{"compound": "α-quartz silica", "space_group": "#154", "system": "(Cu_i + C_O) complex, 0 charge state, S = 1/2, symmetry close to C1", "method": "DD-PBE0 on HSE06 geometries", "net spin on all the C atoms [electrons]": 0.75, "net spin on all the Cu atoms [electrons]": 0.10, "net spin on all the O atoms [electrons]": 0.10, "net spin on all the Si atoms [electrons]": 0.05}
{"compound": "4H-silicon carbide", "system": "(N_i + H_i) complex, 4H polytype, charge state +1, S = 1/2, approximately Cs symmetry", "method": "PBEsol on HSE06 geometries", "net spin on all the C atoms [electrons]": 0.45, "net spin on all the H atoms [electrons]": 0.01, "net spin on all the N atoms [electrons]": 0.36, "net spin on all the Si atoms [electrons]": 0.18}
{"compound": "silicon (Si)", "system": "(N_i + C_i) complex, charge state 0, total spin 1/2, point group approx. Cs", "method": "HSE06", "net spin on all the C atoms [electrons]": 0.57, "net spin on all the N atoms [electrons]": 0.00, "net spin on all the Si atoms [electrons]": 0.44}
{"compound": "diamond (carbon)", "system": "F_C defect, charge state -2, total spin 1/2, point group approx. Cs", "method": "HSE06", "net spin on all the C atoms [electrons]": 0.93, "net spin on all the F atoms [electrons]": 0.07}